Simulation summary

amorphous Si74Zr21B5 oxynitride with 19% N by r²SCAN+rVV10 (remark: a learned potential made the glass) -> mass density (ρ) 3.040 g/cm³, Young's modulus E 98.778 GPa, avg. CN of cations 4.285, average bond distance 1.768 Å, per-atom formation energy -2.637 eV atom⁻¹
non-crystalline Al–Si–O–N (22 at.% Al, 18 at.% Si, 42 at.% O and 18 at.% N) by r²SCAN+rVV10 (remark: a learned potential made the glass) -> mass density (ρ) 2.93 g/cm³